[HSE06] VWS₂Se₂ [P3m1]: net spin moment = 0.17 Bohr magnetons per atom
[PW91] CoFe [P6̄m2], on the lattice of FePd: net spin moment = 2.32 Bohr magnetons per atom; vs measured: unstrained CoFe (Pm-3m): saturation moment per atom = 2.42 μB (ordered alloy)
[PW91] NiNaKF₄ [I4mm]: net spin moment = 0.29 Bohr magnetons per atom
[PBE] Ti₂ZnMnO₆ [R3], +1.5% shear strain between [1-100] and [11-20]: net spin moment = 0.50 Bohr magnetons per atom
[LDA] Fe₂PdPt [Pmmm]: net spin moment = 1.63 Bohr magnetons per atom
[PBE] double perovskite RuLa₂LiO₆, +1.5% uniaxial strain along [010] (remark: not the ground state): net spin moment = 0.30 Bohr magnetons per atom
[r2SCAN] FeNiO2 [R-3m]: net spin moment = 1.50 Bohr magnetons per atom
[PBE+U] Pt₂EuGe₂ [P2₁/c]: net spin moment = 1.41 Bohr magnetons per atom